Calculated properties

Within TASK, a two-dimensional crystal of HfZr3S8 [R-3m] (1-layer) is found to have an E_vac − E_CBM of 4.92 eV.

A Hf substitutional on Ta (13-fold site) in Ta3Mn [P4/mmm] (sublattice concentration 1/24) was studied in HSE06 (remark: doubtful: it includes the strain energy of another functional's geometry), where its substitution energy equals 0.36 eV.

Within PET-OMAD-S (machine-learned potential), a Ge substitutional on Al (site 2 of 2) in In2AlP3 [Pm] (sublattice concentration 1/4) is found to have a substitution energy of 1.32 eV.

Within r2SCAN+D3(BJ), a neutral Hf vacancy (site 1 of 2) in Hf2TiGeO8 [Pmmm] (36-atom cell) is found to have a net μ_spin per cell of 4 μ_B and a maximum local spin moment of 0.618 μ_B.

Within rev-vdW-DF2, WC-type NbN [P-6m2] is found to have a N(E) within ~0.4 eV of EF of 0.155 states/eV per atom.

A F substitutional on O (site 3 of 12) in Sr3LaTa2Fe2O12 [P1] (8.33% F substitution) was studied in PBEsol (remark: doubtful: two programs disagree under PBEsol), where its N(E) within ~0.4 eV of EF equals 0.307 states/eV per atom, its spin polarization around the Fermi energy equals -99.93 %, its net μ_spin per cell equals 8 μ_B and its maximum local spin moment equals 3.508 μ_B.

Within r²SCAN, AlGa3PAs2Sb [P1] is found to have a computed VBM–CBM gap of 1.03 eV.

Neutral antisite vanadium on the Au sublattice in V2MoAu [P4/mmm] (calculated in a cell of 32 atoms) was studied in PBEsol, where its N(E) within ~0.4 eV of EF equals 1.053 states/eV per atom.